Calculated properties

WTi₂Al₃La₄Ba₂O₁₈ (P1) by HSE06 -> calculated band gap 1.0 eV
ZrYAsS₅ (P6₃mc) by r2SCAN+rVV10 -> calculated band gap 1.4 eV
Sr2RuNbO6 (P21/c) by r2SCAN -> calculated band gap 0.1 eV
CuNiFeKrS4 (C2/m) by r2SCAN+rVV10 -> calculated band gap 0.0 eV